DFT results

Task: estimate the r2SCAN+U+V (U and V by linear response) result for SrCuCoF7 [C2/c] (element: Cu).
Answer: fundamental gap from Hubbard-corrected r2SCAN (r2SCAN+U+V) 3.03 eV

Q: What does r2SCAN+U+V (U and V by linear response) give for NaVSe₂ [#166] (element: V)?
A: The fundamental gap from Hubbard-corrected r2SCAN (r2SCAN+U+V) is 1.01 eV.